crystal, case, functional, remark, result
diffusion of the pair of substitutional Cu and a vacancy on Ta sites along the (11-22) twin boundary in WC-type TaN, -, RPBE, not checked against measurements; not relaxed in its magnetic state, "lowest-direction migration energy relative to bulk -0.28 eV; migration barrier in the easiest direction minus the bulk's, plus the segregation energy -3.60 eV"
a-SiO₂ on a-InGaZnO₄, O atom (bonded to 2 Si at 1.62 Å with an angle of 123°; 4.8 Å from the defect's centre; 5.7 Å into the amorphous SiO2 from the interface) at an O vacancy (charge 0; 3.2 Å into the amorphous SiO2 from the interface) in a stack, HSE06, one small model of the interface, ground-state intrinsic atomic orbital charge q_IAO of O -0.93 e
Ga-Zn-O in the amorphous phase (Ga:Zn at. ratio 1:1), "Ga atom (neighbours O at 1.79, 1.84, 1.85 and 1.90 Å; nearest metal Ga at 3.08 Å; 2.46 Å from the defect) at interstitial H (charge +1; as a hydroxyl; nearest metals Ga at 2.4 Å, Ga at 2.5 Å, Zn at 2.8 Å, Zn at 2.8 Å and Ga at 3.0 Å)", r2SCAN ΔSCF, "not checked against measurements; a learned potential made the glass; without the cell's charged background, about 0.2 eV higher per unit of positive charge", Ga 2p core-level shift (CLS) from the mean Ga binding energy in the pristine film 0.26 eV
the fifth transition state in the aqueous cleavage of the Si-O bond of SiF3-OSn(OH)3 (a cluster model of a silicate of Sn) by H3PO4, "3 further explicit waters, etchant at 1 mol/L, associative path; at this point: Si-O breaks", B3LYP-D4/C-PCM, -, length of the Si–O bond to the leaving group 2.388 Å; imag. freq. (abs. value) 49 1/cm